Calculated properties

At the r²SCAN+D3(BJ) level, ScSb3Se2Te4 in Pm shows an average electron effective mass of 0.25 m₀.
According to DFT (r2SCAN), Ca2 O1 Te1 in P4/nmm, No. 129 has an average electron effective mass of 0.36 m₀.
According to DFT (LDA), Ag1 Br1 H1 I1 in Pm, No. 6 has an average electron effective mass of 0.38 m₀.
At the DFT (r2SCAN) level, AgCuIn2S2Te2 in C2 shows an average electron effective mass of 0.06 m₀.
According to WC, Be3Cd3Se2Te4 in P3m1 (remark: doubtful: the gap is so narrow that the bands may be inverted) has an average electron effective mass of 0.09 m₀.
At the HISS level, ordered Sc0.5In0.5N in Cm, No. 8 shows an average electron effective mass of 0.29 m₀.
At the DFT (PBEsol) level, Bi1 F4 In1 in C2/c, No. 15 shows an average electron effective mass of 0.57 m₀.
According to DFT (PBEsol), ordered ZnS0.4Se0.4Te0.2 in Imm2, No. 44 has an average electron effective mass of 0.11 m₀.
At the DFT (r2SCAN) level, Ga2Al2As3Sb in Cmm2 shows an average electron effective mass of 0.10 m₀.
At the DFT (LDA) level, Al1 In1 O6 W1 in P-31c, No. 163 shows an average electron effective mass of 0.92 m₀.
According to DFT (r2SCAN), BaSr3Sn2S8 in C2 has an average electron effective mass of 0.48 m₀.
At the TASK level, Na1 Nb1 Te2 in P-6m2, No. 187 shows an average electron effective mass of 0.62 m₀.
At the DFT (r2SCAN) level, Al3 As1 P1 Sb1 in C222, No. 21 shows an average electron effective mass of 0.25 m₀.
According to DFT (LDA), Pb3 S4 Zn1 in Amm2, No. 38 (remark: doubtful: the gap is so narrow that the bands may be inverted) has an average electron effective mass of 0.15 m₀.
According to DFT (PBEsol), GaBP2 in P3m1 (remark: doubtful: the gap is so narrow that the bands may be inverted) has an average electron effective mass of 0.32 m₀.
According to r²SCAN+D3(BJ), ZrSe2Cl2 in C2/m has an average electron effective mass of 0.49 m₀.
At the MS0 level, Ca1 N1 O2 Ta1 in P4mm, No. 99 (remark: doubtful) shows an average electron effective mass of 0.61 m₀.
At the hybrid DFT (HSE06) level, Ge1 In2 S1 in I-42d, No. 122 shows an average electron effective mass of 0.05 m₀.
According to optB86b-vdW, B2 Ba1 S6 Si1 in P1, No. 1 has an average electron effective mass of 0.53 m₀.
According to DFT (LDA), Mg5 P4 Sr1 in P-3m1, No. 164 has an average electron effective mass of 0.47 m₀.
At the rev-vdW-DF2 level, Br6 K3 Lu1 in C2/m, No. 12 shows an average electron effective mass of 0.37 m₀.
At the r²SCAN+D3(BJ) level, Ge1 S1 Se5 Sn2 in P3m1, No. 156 (remark: doubtful: the gap is so narrow that the bands may be inverted) shows an average electron effective mass of 0.43 m₀.
At the DFT (PBEsol) level, S2 Te1 Zn3 in I212121, No. 24 shows an average electron effective mass of 0.12 m₀.
At the DFT (PBEsol) level, Ca1 O4 Ra3 in Cmmm, No. 65 shows an average electron effective mass of 0.51 m₀.
At the HSE06+D3(BJ) level, Ga1 S1 Se1 Tl1 in R3m, No. 160 shows an average electron effective mass of 0.12 m₀.
According to DFT (LDA), Ba2 S5 Sb2 in P21/c, No. 14 has an average electron effective mass of 0.51 m₀.
According to DFT (r2SCAN), NaCP in Cc has an average electron effective mass of 0.75 m₀.
At the DFT (PBEsol) level, Zn4HgSeTe4 in I-4 shows an average electron effective mass of 0.06 m₀.
At the rVV10 level, RbTaOIBr3 in P1 (remark: doubtful) shows an average electron effective mass of 1.54 m₀.
At the mTASK level, Cd2 Mg4 Se5 Te1 in P1, No. 1 shows an average electron effective mass of 0.31 m₀.
According to N12, CsKPdH2 in R3m has an average electron effective mass of 0.80 m₀.
According to optB88-vdW, Hf1 S1 Se3 Sn1 in P3m1, No. 156 has an average electron effective mass of 0.42 m₀.